DFT results

| crystal | symmetry | system | functional | remark | result |
|---|---|---|---|---|---|
| fluorinated wurtzite ZnO(10-10), with 11.9 F per nm² | - | C atom (in C5H7O2; bonded to 3 H and C; one of 2 alike) of reacted acetylacetone (enol) (split into C5H7O2 (on Zn) and H (on O)), coverage 0.75 per nm² | r2SCAN ΔSCF on r2SCAN+rVV10 geometries | not checked against measurements; the surface is metastable, as it has a lower form; other products may be lower | C 1s core-level shift relative to C bonded to 3 H and C in gas-phase Hacac, averaged over 2 such atoms -0.13 eV; initial-state part of the C 1s shift (relative to C bonded to 3 H and C in gaseous Hacac, a mean over 2 such atoms) 1.07 eV; final-state (screening) part of the C 1s shift (relative to C bonded to 3 H and C in gaseous Hacac, a mean over 2 such atoms) -1.20 eV |
| pristine Pd(111) | - | surface Pd atom (bonded to 9 Pd, and to C of the adsorbate; level with the adsorbate-free surface's top heavy atom; Pd-Pd 2.67 to 2.89 Å, Pd-adsorbate C 2.07 Å) beside intact adsorbed Ru(EtCp)2, areal coverage of 0.95 per square nanometer | r2SCAN ΔSCF on r2SCAN+rVV10 geometries | its lab check passed, but had no case like this; partly dissociated, with a bond stretched by over 18% | BE(Pd 3d5/2) relative to the Fermi edge with single-line experimental calibration 335.80 eV; Pd 3d5/2 relative binding energy (substrate line set to zero) 0.72 eV; ΔBE_initial(Pd 3d5/2) vs. substrate peak 0.27 eV; final-state contribution to the Pd 3d5/2 core-level shift relative to the substrate peak 0.45 eV |
| zinc blende AlN with Li on 12.5% of the cation sites and Hf on 25% of the cation sites | - | stress-free, one quasi-random Al30Hf12Li6N48 cell | r2SCAN meta-GGA | not checked against measurements | ΔE relative to wurtzite 148.2 meV per formula unit |
| supported Fe_3 cluster on bare GaAs(110) | - | most stable cluster geometry obtained, surface reaction not included | r2SCAN+rVV10 | this method missed its lab check; an atom lies within the surface; rests on an intact structure that is metastable against reacting with the surface | binding energy per atom relative to isolated adatoms (positive = bound) 0.41 eV; adatom detachment energy (one atom, final state an isolated adatom) 0.82 eV; formation energy per atom relative to the bulk metal 1.68 eV; Eb = (E_slab + n E_atom − E_cluster/slab)/n 3.20 eV |
| Sb2Te3 | R-3m, rhombohedral | tetradymite structure, stretched along [0001] under uniaxial stress | r2SCAN+rVV10 | - | volume strain εV in tension at ε = 12.5% 10.2 %; volume strain εV in tension at ε = 15% 12.7 % |
| pristine Co(0001) | - | surface Co atom (bonded to 9 Co, and to Si of the adsorbate; level with the adsorbate-free surface's top heavy atom) beside reacted SiMe3(NHSiMe3) (split into C5H16NSi2 (on Co) and CH3 (on Co)), areal coverage of 0.68 per square nanometer | r2SCAN on r2SCAN+rVV10 geometries | other products may be lower | ground-state Bader charge of Co -0.30 e; final-state Bader charge of Co, including the core-hole charge -0.33 e; ground-state μ_spin(Co) 1.53 μ_B; on-site spin magnetic moment μs of Co (XPS final state, with core hole) 0.34 μ_B |
| dissociation of SiI3N(C(CH3)(NCH(CH3)2))(CH(CH3)2)* into SiI2N(C(CH3)(NCH(CH3)2))(CH(CH3)2)* and I* on Co/Si-terminated CoSi2(110) | - | - | rev-vdW-DF2 | this method missed its lab check; a lower, chelated state may have been missed; further bonds break past the saddle | reaction barrier measured from the adsorbed reactant 0.31 eV |
| reactant adduct of the vapor-phase abstraction step RhH(CO)4 + CF3 → Rh(CO)4 + CHF3 | - | 2S+1 = 2 | ωB97M-V//ωB97X-D3(BJ) | not checked against measurements | H − H(separated reactants) at 298 K -2.8 kJ/mol |
| HF-modified monoclinic HfO2(-111) (0.8 HF/nm², starting from the bare surface) | - | recoil ejection of Hf from the surface, kick along the outward normal to the Hf atom, which has 6 Hf-O and 1 Hf-F bonds to the surface and lies 1.71 Å below the highest atom, 1.31 nm² cell at 0 K, one trajectory after a recoil of 25.3 eV, the departing fragment being the kicked atoms with any ligands that hung on them, less any that have broken away | r2SCAN molecular dynamics | - | normal-component kinetic energy of the leaving fragment at 113.43 fs 2.03 eV; normal-component kinetic energy of the leaving fragment at 146.25 fs 1.93 eV; normal-component kinetic energy of the leaving fragment at 177.22 fs 3.21 eV; normal-component kinetic energy of the leaving fragment at 206.95 fs 1.77 eV; normal-component kinetic energy of the leaving fragment at 241.94 fs 1.62 eV |
| near-interface C vacancy at nitrided SiO2 on the polar faces of 4H-SiC | - | 3.8 Å deep on the 4H-SiC side of interface 1, nitrided SiO2/Si-face 4H-SiC(0001) | TASK | one site in one model; a metastable level in HSE06; the same calculation in HSE06 missed its lab check | 0/-1 trap level above the valence band edge of 4H-SiC 2.35 eV; -1/-2 trap level above the valence band edge of 4H-SiC 2.02 eV |
| gas-phase reaction W(NH2)2Cl4 + NH3 → W(NH2)3Cl3 + HCl | - | - | ωB97M-V//ωB97X-D3(BJ) | this method missed its lab check on activation energies | enthalpy change at 298 K from the separated reactants to the singlet activated complex of step 1 of 2 18.6 kJ/mol |
| F on O's site in amorphous In-Zn oxide (In:Zn = 5:1) | - | at an O site originally bonded to Zn at 2.07 Å, In at 2.16 Å, In at 2.19 Å, In at 2.33 Å, Fermi level at the conduction band minimum, against ½F2 and ½O2 | HISS | a learned potential made the glass; not checked against measurements; one site in one model; includes a lasting rearrangement of the glass | charged-state formation energy (q = +1) -1.08 eV |
| a-SiO2 with F coverage of 4.1 nm⁻² | - | C atom (bonded to 2 H, C and Si) of intact adsorbed (3-aminopropyl)triethoxysilane, areal coverage of 0.69 per square nanometer | r2SCAN on r2SCAN+rVV10 geometries | one small patch, and a learned potential made the glass; the surface is metastable, as it has a lower form | ground-state Bader charge of C -0.73 e; final-state Bader charge of C, including the core-hole charge -1.41 e; adsorbate Bader electron gain in the core-hole state (overstates charge transfer) 0.08 |
| amorphous In-Ga-Zn oxide (In:Ga:Zn = 1:1:2) | - | 12 non-hydroxyl O atoms (those within 4 Å of the defect) at interstitial H (charge +1; as a hydroxyl; nearest metals Ga at 2.5 Å, Zn at 2.6 Å, Ga at 2.7 Å, In at 2.7 Å and In at 2.8 Å) | r2SCAN meta-GGA | not checked against measurements; a learned potential made the glass; includes a lasting rearrangement of the glass; without the cell's charged background, about 0.2 eV higher per unit of positive charge | average O 1s XPS binding-energy shift (initial-state approximation, referenced to the same atoms without the defect) 0.24 eV |
| orthorhombic Hf0.5Zr0.5O2(100)/amorphous SiO2 stack | - | O vacancy (charge +2; 0.6 Å into the amorphous SiO2 from the interface; nearest its centre are O at 1.5 Å, O at 2.0 Å and Si at 2.2 Å) in a stack | PBEsol on HSE06 geometries | atoms' shifts narrowly missed their lab check; one small model of the interface; the alloy is an ordered stand-in; includes a wider rearrangement of the stack; atoms move off their sites | initial-state O 1s core-level shift (CLS) in binding energy due to the defect for a single atom at 3.3 Å from its centre (higher in value of 2 inequivalent sites there) 0.42 eV; initial-state O 1s binding energy shift due to the defect, for a single atom 3.4 Å from the defect centre 1.03 eV; initial-state Si 2p binding energy shift due to the defect, for a single atom 3.4 Å from the defect centre 1.44 eV; initial-state O 1s binding energy shift due to the defect, for a single atom 3.5 Å from the defect centre 0.69 eV; initial-state Zr 3d binding energy shift due to the defect, for a single atom 3.5 Å from the defect centre 0.28 eV |
| orthorhombic (Pca2_1) ZrO2(001) ferroelectric capacitor with W(110) electrodes at zero bias | - | 8 cation planes thick, bcc W strained to fit the film, abrupt single-domain model, polarization counted from cubic fluorite, polarized from bottom to top, with one O moved from the film's outermost layer into the electrode at the top interface, one per 80 Å², neutral cell, planes counted from the interface that the polarization points away from | r2SCAN+rVV10 | not checked against measurements | average cation Bader charge in cation layer 1 2.46 e; average cation Bader charge in cation layer 2 2.68 e; average cation Bader charge in cation layer 3 2.68 e; average cation Bader charge in cation layer 4 2.68 e; average cation Bader charge in cation layer 5 2.68 e; average cation Bader charge in cation layer 6 2.68 e |
| clean, symmetrically dimerized (2×1) diamond(100) surface | - | Cl atom (in C2H6ClSi; bonded to Si) of reacted SiMe3Cl (split into C2H6ClSi (on C) and CH3 (on C)), areal coverage of 0.99 per square nanometer | r2SCAN ΔSCF on r2SCAN+rVV10 geometries | its lab check passed, but had no case like this; other products may be lower | EB(Cl 2p3/2) (adsorbate-free surface E_vac = 0, calibrated to one experimental line) 204.79 eV |
| Rh | Fm-3m, cubic | (111) cleavage through a layer of substitutional V on Rh sites, V areal density 4.0 nm⁻², i.e. 1 per 4 in-plane primitive cells, uncharged cell, interlayer spacing 2.19 Å at the cut | r2SCAN meta-GGA | this method missed its lab check; r2SCAN probably overstates the clean faces' magnetism | E_seg per V atom (bulk → relaxed cleavage surface, negative values weaken cohesion) 0.42 eV; relative change in relaxed cleavage energy compared with the pristine crystal 5.9 % |
| substitutional nitrogen (N_O) near the interface in an amorphous Al2O3-on-InGa3Zn2O8 stack, both layers amorphous | - | 0.7 Å into the amorphous Al2O3 from interface 1, at a site bonded to 3 Al, Fermi level at the VBM of amorphous InGa3Zn2O8, against N2 molecules and O2 molecules | HSE06 hybrid DFT | one site in one model; includes a wider rearrangement of the stack; not converged with the cell's size; not checked against measurements | ΔHf (q = +1) 3.23 eV |
| vacuum-separated ZrO2 (-111) slab containing 6 cation layers and constructed from the monoclinic structure (space group P21/c) | - | no adsorbates, 1 Sn_Zr per 44 Å² supercell, dopants in the second cation plane | PBEsol on r2SCAN+rVV10 geometries | not checked against measurements | solution energy (taking up rutile SnO2 and giving off monoclinic ZrO2) 0.440 eV per Sn; doping-induced shift of the dopant-side vacuum level relative to the far-side vacuum level -0.01 eV |
| the gas-phase protolysis Ti(CH3O)I3 + CH3OH → Ti(CH3O)2I2 + HI | - | - | transition-state theory with Eckart tunneling on ωB97M-V//ωB97X-D3(BJ) | this method missed its lab check on rates | log10 of the fraction of collisions leading to reaction at 100 °C (high-pressure limit) -6.2; log10 of the fraction of collisions leading to reaction at 200 °C (high-pressure limit) -5.9; log10 of the fraction of collisions leading to reaction at 300 °C (high-pressure limit) -5.8; log10 of the fraction of collisions leading to reaction at 400 °C (high-pressure limit) -5.6 |
| β-ZrF4(100) with one additional formula unit of ZrF4 | - | reaction Zr* + 4 F* + 2 CH3OH(g) → ZrF2(OCH3)2(g) + 2 HF(g) at the added Zr atom (originally bonded to 6 F), surface unit cell of 1.54 nm² | rev-vdW-DF2//r2SCAN+rVV10 | r2SCAN+rVV10 missed its lab check on which materials etch | overall ΔE per removed atom 2.11 eV |
| free-standing (100) slab of tetragonal (P42/nmc) Hf0.5Zr0.5O2 with 8 cation layers | - | clean (1×2) surface unit cell, Hf planes alternating with Zr planes, indexed to a 3.6 × 3.6 × 5.2 Å bulk cell | r2SCAN+rVV10 | not checked against measurements; it may have no barrier to the lower form; only metastable | mean Bader charge of the cations in cation layer 1 from the higher-vacuum-level face 2.61 e; mean Bader charge of the cations in cation layer 2 from the higher-vacuum-level face 2.65 e; mean Bader charge of the cations in cation layer 3 from the higher-vacuum-level face 2.68 e; mean Bader charge of the cations in cation layer 4 from the higher-vacuum-level face 2.67 e; mean Bader charge of the cations in cation layer 5 from the higher-vacuum-level face 2.68 e; mean Bader charge of the cations in cation layer 6 from the higher-vacuum-level face 2.67 e |
| CO* on Al/Ir-terminated IrAl(110) precovered with 4.9 I*/nm² | - | 1.02 nm² surface supercell | RPBE//rev-vdW-DF2 | the same calculation in rev-vdW-DF2 missed its lab check on clean surfaces | ΔE_ads (negative for stable adsorption) -1.43 eV; adsorption energy penalty vs. the clean surface (positive = weaker binding) 0.42 eV |
| aqueous cleavage of the Ga-O bond of Ga(OH)2(H2O)-OZn(OH)(H2O)2 (a cluster model of an oxide of In, Ga, Zn or Sn, such as IGZO or ITO) by OH⁻ | - | explicit solvation by 3 extra waters, 1 molar etchant, hydrolytic mechanism | ωB97M-V/C-PCM//B3LYP-D4 | this method missed its lab check; the change with temperature is unreliable; the metal has fewer neighbors than in many solids, so may react far more easily than its film; the metal may hold too few waters; ωB97M-V's barriers on metals are below measured ones; forms with a further bridge, which can be much lower, were left out | per-bond log10 TST rate (rate in s⁻¹) for 1 M etchant at T = 80 °C 8.8 |
| Al3Ta | I4/mmm, tetragonal | V_Al–O_i complex, vacant Al 2b site, D0_22 (TiAl3-type) lattice | r2SCAN meta-GGA | not checked against measurements; probably only metastable against splitting into two defects | E_f − E_f,min for O sites, Al-rich limit bounded by zero native defect formation energy 3.59 eV; E_f − E_f,min for O sites, Ta-rich limit bounded by zero native defect formation energy 0.72 eV; defect formation energy relative to the lowest-energy O site, with chemical potentials halfway between their extremes 1.94 eV |
| zinc-blende CdTe | F-43m, cubic | C_Cd center | HSE06 hybrid DFT | - | most positive stable charge 2 e; lower end of the stable charge-state range 0.00 e |
| SiHCl3 adsorbed on hydroxylated β-Ga2O3(010) with 5.8 terminal OH and 5.8 bridging OH per nm² | - | molecular adsorbate, areal density 0.73 nm⁻² | r2SCAN+rVV10 | at best metastable, as a reacted form is lower in r2SCAN+rVV10; a bond of the surface opens | surface deformation energy 3.66 eV; ΔE_def of the adsorbate 4.32 eV; interaction energy between the distorted adsorbate and distorted surface -9.46 eV; nonlocal dispersion contribution to the adsorption energy -0.54 eV; ΔZPE of adsorption 0.05 eV; maximum adsorbate vibrational wavenumber (harmonic approximation) 1852 cm⁻¹ |
| gas-phase reaction Y(Me-amd)3 + H2O → Y(OH)(Me-amd)2 + HMe-amd | - | Me-amd: N,N'-dimethylacetamidinato | transition-state theory on ωB97M(2)//PBE0-D3(BJ) | not checked against measurements; the saddle lies below the separated products; the reactants first form a complex; the barrier from the reactants' complex may be much higher | log10(k′/s⁻¹), with k′ the pseudo-first-order rate constant at 100 Pa co-reactant and 400 °C 6.4 |
| gaseous CoCl2(thf)⁺ | - | quintet, cation of: dichloro(tetrahydrofuran)cobalt | PBE0-D3(BJ)//ωB97X-D3(BJ) | the triplet is spin-contaminated, so the true gap may differ much | Eel(S = 1) − Eel(S = 2) 0.67 eV |
| Ga-Zn-O in the amorphous phase (Ga:Zn at. ratio 1:1) | - | O atom (bonded to 1 Ga and 3 Zn; 2.71 Å from the defect) at interstitial H (charge +1; as a hydroxyl; nearest metals Zn at 2.5 Å, Ga at 2.5 Å, Zn at 2.5 Å, Zn at 2.6 Å and Ga at 2.8 Å) | r2SCAN meta-GGA | such values missed their lab check; a learned potential made the glass; includes a lasting rearrangement of the glass | ¹⁷O NMR quadrupolar coupling parameter C_Q -2.44 MHz; quadrupole asymmetry parameter η 0.81 |
| GaSb(110) clean surface | - | reaction In(CH3)3(g) → In(CH3)2* + CH3* (dissociative adsorption; In(CH3)2 goes to the Sb atom and CH3 to the Ga atom) at two bonded surface atoms (bare Ga and bare Sb), surface cell area 1.58 nm² | r2SCAN+rVV10 | - | ΔZPE_ads before reaction 0.02 eV; ZPE(product) − ZPE(separated reactants) 0.06 eV |